## Ba₂GeAsP [P2₁/m, monoclinic]
r²SCAN+rVV10 results
ħω_p (intraband, unscreened): 2.68 eV
lowest principal unscreened plasma frequency: 0.87 eV
energy of the lowest-lying plasmon: 10.73 eV
solar energy absorption of an opaque layer: 61 %
T_lum (film thickness 10 nm): 53 %
width of the photon-energy range with hyperbolic dispersion: 0.91 eV

## Ca₂Rh₅InAs₂ [P4/mbm, tetragonal]
DFT (r2SCAN) results
ħω_p (intraband, unscreened): 3.34 eV
lowest principal unscreened plasma frequency: 1.89 eV
energy of the lowest-lying plasmon: 12.34 eV
Q_LSP (−ε′/ε″) at 633 nm: 0.03
solar energy absorption of an opaque layer: 45 %
T_lum (film thickness 10 nm): 27 %

## Hf₆C₅O [C2/m, monoclinic]
DFT (r2SCAN) results
ħω_p (intraband, unscreened): 5.15 eV
energy of the lowest-lying plasmon: 21.36 eV
solar energy absorption of an opaque layer: 52 %
T_lum (film thickness 10 nm): 51 %
width of the photon-energy range with hyperbolic dispersion: 0.00 eV
average interband dielectric loss factor ε″ over the 800–2500 nm band: 9.1

## La₃Ag₂Zn₇ [R3̄m, rhombohedral]
DFT (r2SCAN) results
ħω_p (intraband, unscreened): 3.61 eV
lowest principal unscreened plasma frequency: 3.47 eV
energy of the lowest-lying plasmon: 11.48 eV
Q_LSP (−ε′/ε″) at 633 nm: 0.38
solar energy absorption of an opaque layer: 32 %
T_lum (film thickness 10 nm): 23 %